## IrCoSrGe<sub>2</sub> (space group I-4m2)
r2SCAN results
formation energy per atom: -0.53 eV/atom

## CuIrSc<sub>2</sub> (space group Fm-3m)
r2SCAN results
formation energy per atom: -0.74 eV/atom

## La6TeSe2S3 (space group C2/m)
r2SCAN+rVV10 results
formation energy per atom: -2.29 eV/atom

## Pd<sub>2</sub>LaSi<sub>2</sub> (space group P4/nmm)
r2SCAN results
formation energy per atom: -0.94 eV/atom

## (C4H10O2N)Cl·H2O (space group P1)
r2SCAN+rVV10 results
formation energy per atom: -0.57 eV/atom

## Hf<sub>2</sub>UCa<sub>3</sub>N<sub>6</sub> (space group C2/m)
r2SCAN results
formation energy per atom: -1.73 eV/atom

## ZnPd<sub>2</sub>MgLa (space group I-4m2)
r2SCAN results
formation energy per atom: -0.68 eV/atom

## SnGa<sub>2</sub>La<sub>2</sub> (space group P4/mbm)
r2SCAN results
formation energy per atom: -0.76 eV/atom

## AuMg<sub>3</sub>Ba<sub>4</sub> (space group P4/mmm)
r2SCAN results
formation energy per atom: -0.21 eV/atom

## Li2CeScSe4 (space group P2/m, no. 10)
r2SCAN results
formation energy per atom: -1.85 eV/atom

## VMnRu2 (space group P4/mmm)
r2SCAN results
formation energy per atom: -0.29 eV/atom

## Ag<sub>7</sub>Te<sub>5</sub> (space group C2/m)
r2SCAN+rVV10 results
formation energy per atom: 0.01 eV/atom